Calculated properties

[HSE06 hybrid DFT] Al2ZrO5 (space group Cmcm), +1% biaxial strain in the (001) plane: calculated smallest direct gap = 6.598 eV